isolated Na atom on a suspended pristine 1H-MoTe₂ monolayer, where it lands by r²SCAN+rVV10 (remark: the spin state depends on the k-mesh) -> local magnetic moment on the Na atom from Hirshfeld partitioning 0.00 Bohr magnetons, total magnetic moment 1 Bohr magnetons
one Na atom on free-standing pristine monolayer 1H-WSe2, where it lands by r²SCAN+rVV10 (remark: the spin state depends on the k-mesh) -> local magnetic moment on the Na atom from Hirshfeld partitioning 0.01 Bohr magnetons, total magnetic moment 1 Bohr magnetons
one Na atom on free-standing monolayer 1T-HfS2 with one S vacancy in the upper face, at the transition state for passing through by r²SCAN+rVV10 (remark: the spin state depends on the k-mesh) -> local magnetic moment on the Na atom from Hirshfeld partitioning 0.01 Bohr magnetons, total magnetic moment 1 Bohr magnetons
single sodium adatom on suspended monolayer ZrS₂ (1T polytype) without defects, where it lands by r²SCAN+rVV10 (remark: the spin state depends on the k-mesh) -> local magnetic moment on the Na atom from Hirshfeld partitioning 0.00 Bohr magnetons, total magnetic moment 1 Bohr magnetons
one Na atom adsorbed on 6% biaxially tensile-strained free-standing pristine graphene, where it lands by r²SCAN+rVV10 (remark: the spin state depends on the k-mesh) -> local magnetic moment on the Na atom from Hirshfeld partitioning 0.00 Bohr magnetons, total magnetic moment 0 Bohr magnetons